When thortveitite-type Mg2As2O7 (C2/m) (+3% biaxial strain in the (010) plane, other dimensions held) is calculated with PBE0@PBE, the calculated band gap is 5.5 eV. We ran HSEsol on ordered Mo0.75W0.25S2 (Imm2, #44) (+1.5% biaxial strain parallel to (010)) and found that its calculated band gap is 1.2 eV. We ran DFT (PBEsol) on Nb2WCrN4 (Amm2, #38) and found that its calculated band gap is 0.0 eV. When Ni9Ga3C (P4/mmm, #123) (+1.5% biaxial strain parallel to (001)) is calculated with DFT (PBE), the calculated band gap is 0.0 eV. When AuSbS2 (C2/m, #12) (under 1.5 GPa pressure) is calculated with optB88-vdW, the calculated band gap is 0.0 eV. We ran HSE06@PBE on In2Ga3YN6 (P3m1, #156) (-1.5% biaxial strain parallel to (0001)) and found that its calculated band gap is 1.6 eV. When TiP (Fm-3m) (started as C2/m) is calculated with DFT (PBEsol), the calculated band gap is 0.0 eV. We ran hybrid DFT (HSE06) on WSnS4 (P-6m2, #187) and found that its calculated band gap is 0.5 eV. When Cu2InGaO4 (C2/m) (+1% uniaxial strain along [001]) is calculated with r²SCANh+D4, the calculated band gap is 1.6 eV. We ran HSE06@PBE on CaC2 (R-3m, #166) and found that its calculated band gap is 4.1 eV. When AlTaO4 (I-4m2, #119) (-2% biaxial strain parallel to (001)) is calculated with PBE0@PBE, the calculated band gap is 4.8 eV. When 4H-SiC (biaxially strained by +2% in the (11-20) plane, cell otherwise fixed) is calculated with DFT-LDA, the calculated band gap is 2.0 eV. Experimentally, unstrained SiC (4H, P63mc) has a band gap of 3.3 eV. When ordered In0.5Al0.5N (P3m1, #156) (+2% biaxial strain parallel to (0001)) is calculated with HSEsol, the calculated band gap is 1.9 eV. Measurements on In0.5Al0.5N (alloy, wurtzite, P63mc) find an optical gap of 2.56 eV (film, sputtered on sapphire, degenerate n-type 10^20-10^21 cm-3, Burstein-Moss shifted). We ran DFT (r2SCAN) on an atomically thin sheet of V2O5 (+3% uniaxial strain along the shortest lattice vector) and found that its calculated band gap is 2.4 eV. When Co2RuO4 (Imma, #74) is calculated with HSE03, the calculated band gap is 0.0 eV. When an atomically thin sheet of InCl3 is calculated with PBE0@PBE, the calculated band gap is 6.2 eV.